First-principles data

La3AlC (Pm-3m) by DFT (r2SCAN) → atomic volume 28.4 Å^3/atom
PbSnO3 (Cmcm) by DFT (r2SCAN) → formation energy from the elements -1.57 eV per atom
K6Au2SeS3 (R3) by DFT (PBEsol) (remark: doubtful) → hole conductivity effective mass (directional harmonic mean) 2.972 m0
Ti2TaPd (P4/mmm) by DFT (PBEsol) (remark: without LO-TO splitting) → top zone-centre optical mode 270 cm^-1